Crystal; Symmetry; Functional; Result
AgCrF5; C2/c; r2SCAN+U; ρ_calc 4.59 g/cm3
Tl3OI; R-3m; r2SCAN+rVV10; "ρ_calc 8.67 g/cm3; energy above the convex hull of competing phases 45 meV atom⁻¹; E_coh 2.93 eV/atom"
Lu2RuC2; Pnma; r²SCAN; "ρ_calc 10.56 g/cm3; energy above the convex hull of competing phases -5 meV atom⁻¹; E_coh 6.52 eV/atom; density of states at the Fermi level 0.67 per eV per atom"
SrMnCl4; P21/c; r2SCAN+U; "ρ_calc 2.88 g/cm3; energy above the convex hull of competing phases 50 meV atom⁻¹"